First-principles data

crystal; symmetry; case; method; remark; result
HfZrO₄ (hafnium zirconate); Pc; Sc_Hf–Va_O complex, polar orthorhombic polymorph, (001) planes occupied alternately by hafnium and zirconium, defect of net charge +1 at the oxygen position 2.04 to 2.13 Å from 2 Hf and 2.17 Å from 1 Zr; r²SCAN; such values missed their lab check; "initial-state O 1s core-level binding-energy shift relative to the perfect crystal (single atom 3.1 Å from the defect center, lower value of the 2 inequivalent sites at that distance) 0.14 eV; initial-state ΔEB(O 1s) w.r.t. perfect crystal (one atom at r = 3.1 Å from defect center, higher-valued of 2 site types at this r) 0.26 eV; initial-state chemical shift of the oxygen 1s binding energy for one atom 3.2 Å from the centre of the defect, referenced to the perfect lattice 0.19 eV; initial-state chemical shift of the oxygen 1s binding energy for one atom 3.3 Å from the centre of the defect, referenced to the perfect lattice 0.52 eV; initial-state chemical shift of the oxygen 1s binding energy for one atom 3.4 Å from the centre of the defect, referenced to the perfect lattice 0.22 eV; initial-state chemical shift of the oxygen 1s binding energy for one atom 3.5 Å from the centre of the defect, referenced to the perfect lattice 0.15 eV"
monoclinic zirconium(IV) oxide; -; La_Zr–Ta_Zr complex, defect charge of 0; r²SCAN; such values missed their lab check; "initial-state chemical shift of the oxygen 1s binding energy for one atom 3.1 Å from the centre of the defect, referenced to the perfect lattice -0.05 eV; initial-state chemical shift of the oxygen 1s binding energy for one atom 3.3 Å from the centre of the defect, referenced to the perfect lattice -0.20 eV; initial-state chemical shift of the oxygen 1s binding energy for one atom 3.4 Å from the centre of the defect, referenced to the perfect lattice 0.26 eV; initial-state chemical shift of the oxygen 1s binding energy for one atom 3.6 Å from the centre of the defect, referenced to the perfect lattice -0.20 eV; initial-state chemical shift of the oxygen 1s binding energy for one atom 3.8 Å from the centre of the defect, referenced to the perfect lattice 0.30 eV; initial-state chemical shift of the oxygen 1s binding energy for one atom 4.1 Å from the centre of the defect, referenced to the perfect lattice -0.26 eV"
alpha-Al2O3; R-3c; La on Al's site next to interstitial H, charge +1; r²SCAN; such values missed their lab check; "oxygen 1s initial-state chemical shift in binding energy, referenced to the perfect lattice and averaged over the 2 atoms in the higher-valued of 2 distinct sets lying 2.8 Å from the centre of the defect 0.59 eV; initial-state chemical shift of the oxygen 1s binding energy for one atom 3.3 Å from the centre of the defect, referenced to the perfect lattice 0.43 eV; initial-state O 1s core-level binding-energy shift relative to the perfect crystal (single atom 3.5 Å from the defect center, lower value of the 2 inequivalent sites at that distance) -0.03 eV; initial-state ΔEB(O 1s) w.r.t. perfect crystal (one atom at r = 3.5 Å from defect center, higher-valued of 2 site types at this r) 0.44 eV; initial-state chemical shift of the oxygen 1s binding energy for one atom 3.8 Å from the centre of the defect, referenced to the perfect lattice 0.66 eV; initial-state chemical shift of the oxygen 1s binding energy for one atom 4.2 Å from the centre of the defect, referenced to the perfect lattice 0.59 eV"
ZrSiO4; I41/amd; F on O's site next to a vacancy of O, charge +3; r²SCAN; such values missed their lab check; "initial-state O 1s core-level binding-energy shift relative to the perfect crystal (single atom 1.7 Å from the defect center, lower value of the 2 inequivalent sites at that distance) 1.23 eV; initial-state ΔEB(O 1s) w.r.t. perfect crystal (one atom at r = 1.7 Å from defect center, higher-valued of 2 site types at this r) 1.41 eV; initial-state chemical shift of the silicon 2p binding energy for one atom 1.8 Å from the centre of the defect, referenced to the perfect lattice 1.99 eV; initial-state chemical shift of the oxygen 1s binding energy for one atom 3.1 Å from the centre of the defect, referenced to the perfect lattice 2.67 eV; initial-state O 1s core-level binding-energy shift relative to the perfect crystal (single atom 3.2 Å from the defect center, lower value of the 2 inequivalent sites at that distance) 0.80 eV; initial-state ΔEB(O 1s) w.r.t. perfect crystal (one atom at r = 3.2 Å from defect center, higher-valued of 2 site types at this r) 2.56 eV"